DFT results

SiO2 (amorphous, surface OH: 4.1 nm⁻²), band of the rock of CH2 bonded to C and Si (mixed with the rock of CH3 bonded to C; rock of CH2 bonded to two C; one mode per cell) at the reacting site before the step O-H* + O-Si(nPr)Cl2* → (O)2Si(nPr)Cl* + HCl (earlier: Si(nPr)Cl3 binds at O-H and loses Cl as HCl), simulation cell of 1.5 nm²
functional: DFT-PBEsol
remark: such values missed their lab check in r2SCAN+rVV10; one small patch, and a learned potential made the glass
harmonic frequency: 776 cm^-1

hydroxylated m-HfO2(-111) with 2.3 terminal and 2.3 bridging OH groups per nm², band of the O-H stretch of hydrogen-bonded OH bonded to two Hf (one mode per cell) at the reacting site after the step O-H* + HfCp2Cl2 → O-Hf(C5H5)2Cl* + HCl, simulation cell of 1.3 nm²
functional: DFT-PBEsol
remark: such values missed their lab check in r2SCAN+rVV10; the product may have lower forms
harmonic frequency: 3177 cm^-1

bare Ru(0001), band of the rock of CH3 bonded to C (the 3rd highest in wavenumber of 4 such; 2 modes per cell) at the reacting site before the step ZnEt* → Zn* + Et* (earlier: ZnEt2 dissociates at its bond to Et), 1.0 nm² cell
functional: r2SCAN+rVV10
remark: such values missed their lab check in r2SCAN+rVV10
intensity-weighted band centre (harmonic): 994 cm^-1
harmonic wavenumber after deuteration (H → D): 752 cm^-1

bare molybdenum (110) substrate, band of the bend of CH bonded to two C and Mo (the lower in wavenumber of 2 such; one mode per cell) at the reacting site after the step RuCp2 → Ru(C5H5)* + C5H5*, simulation cell of 1.1 nm²
functional: rev-vdW-DF2
remark: such values missed their lab check in r2SCAN+rVV10; the product may have lower forms
harmonic frequency: 646 cm^-1

hydroxylated α-Al2O3(0001), with 15.3 bridging OH per nm², band of the bend of OH bonded to two Al (the highest in wavenumber of 3 such; one mode per cell) at the reacting site after the step O-H* + (O)2MoF4* → (O)3MoF3* + HF (earlier: MoF6 binds at O-H and loses F as HF, then the grafted group loses F as HF to another O-H), 1.4 nm² cell
functional: DFT-PBEsol
remark: such values missed their lab check in r2SCAN+rVV10; the product may have lower forms
harmonic frequency: 1053 cm^-1

Si(100)-(2×1)-H phase with all dimers doubly occupied as H–Si–Si–H, band of the bend of SiH bonded to three Si (4 modes per cell) at the reacting site after the step Si-H* + CoCp2 → Si-C5H5* + CoH(C5H5), simulation cell of 1.2 nm²
functional: rev-vdW-DF2
remark: the product may have lower forms
intensity-weighted band centre (harmonic): 600 cm^-1

zinc-blende gallium monophosphide, complex formed by a nitrogen substitutional on phosphorus and a sulfur substitutional on phosphorus, charge +1, Cs symmetry, local vibrational mode: the highest of 3
functional: DFT-r2SCAN
harmonic vibrational frequency: 508 cm^-1
vibrational wavenumber in the harmonic approximation using a cell with 64 sites and a single k point: 510 cm^-1
localised-mode wavenumber in the harmonic approximation for ¹⁵N rather than ¹⁴N on the defect's N site: 493 cm^-1

(0001) surface of β-Si3N4 bearing 6.0 NH2 and 6.0 NH per square nanometer, band of the rock of NH2 bonded to Si (mixed with the motion of the slab's own bonds; 7 modes per cell) at the reacting site before the step N-H* + MoF6 → N-MoF5* + HF, simulation cell of 1.5 nm²
functional: DFT-PBEsol
remark: such values missed their lab check in r2SCAN+rVV10; other bonds also changed, which the equation doesn't show
intensity-weighted band centre (harmonic): 873 cm^-1

bare rhodium (111) substrate, band of the skeletal bend at CH bonded to two C and Rh (the 2nd highest in wavenumber of 3 such; 2 modes per cell) at the reacting site before the step C5H5* + H* → CpH (earlier: CpH dissociates at a bond to H), simulation cell of 1.0 nm²
functional: rev-vdW-DF2
remark: such values missed their lab check in r2SCAN+rVV10
intensity-weighted band centre (harmonic): 586 cm^-1

zinc-blende Si0.5Ge0.5 (No. 216), complex formed by a boron substitutional on germanium and the silicon vacancy, an ordered alloy, charge +1, C3v symmetry, local vibrational mode: the 3rd highest of 4, in a phonon gap
functional: HSE06 at r2SCAN's lattice
remark: its lab check passed, but had no case like this
vibrational wavenumber in the harmonic approximation using a cell with 64 sites and a single k point: 291 cm^-1

pristine InP(110), band of the antisymmetric deformation of CH3 bonded to Si (mixed with the antisymmetric deformation of CH3 bonded to N; 7 modes per cell) at the reacting site after the step SiMe3(NMe2) → SiMe3* + NMe2*, simulation cell of 1.5 nm²
functional: rev-vdW-DF2
remark: the product may have lower forms
intensity-weighted band centre (harmonic): 1395 cm^-1

cubic boron nitride, complex formed by a carbon substitutional on boron and a hydrogen interstitial, charge -2, C1 but nearly Cs symmetry, local vibrational mode: the highest of 3, mainly a stretch of C-H
functional: RPBE at r2SCAN's lattice
harmonic vibrational frequency: 3438 cm^-1

InGaZnO4 (amorphous, surface OH: 6.9 nm⁻²), band of the Si-O stretch of O bonded to Ga and Si (one mode per cell) at the reacting site after the step O-SiH2(NEt2)* + H2O → O-SiH2(OH)* + HNEt2 (earlier: SiH2(NEt2)2 binds at O-H and loses NEt2 as HNEt2), simulation cell of 1.2 nm²
functional: DFT-PBEsol
remark: such values missed their lab check in r2SCAN+rVV10; one small patch, and a learned potential made the glass; the product may have lower forms
harmonic frequency: 977 cm^-1

3C-SiC (F-43m), B on Si's site next to C on Si's site, 3C polytype, charge 0, Cs symmetry, local vibrational mode: the 2nd highest of 6, mostly of atoms other than the defect's C and B, in a phonon gap
functional: RPBE at r2SCAN's lattice
remark: its lab check passed, but had no case like this
harmonic vibrational frequency: 706 cm^-1

clean hexagonal La2O3(0001), band of the Si-O stretch of O bonded to three La and Si (mixed with the symmetric N-C stretch of CH3 bonded to N; the higher in wavenumber of 2 such; one mode per cell) at the reacting site after the step SiMe3(NMe2) → SiMe3* + NMe2*, simulation cell of 1.2 nm²
functional: rev-vdW-DF2
remark: such values missed their lab check in r2SCAN+rVV10; the product may have lower forms
harmonic frequency: 865 cm^-1

wurtzite gallium mononitride (No. 186), complex formed by a silicon substitutional on gallium and a native nitrogen interstitial, charge +1, Cs symmetry, local vibrational mode: the 5th highest of 11, mostly of atoms other than the defect's N and Si
functional: DFT-r2SCAN
remark: may lie within the host's longitudinal optical band
harmonic vibrational frequency: 771 cm^-1
localised-mode wavenumber in the harmonic approximation for ¹⁵N rather than ¹⁴N on the defect's N site: 770 cm^-1
ω_harm (defect ²⁸Si → ³⁰Si): 769 cm^-1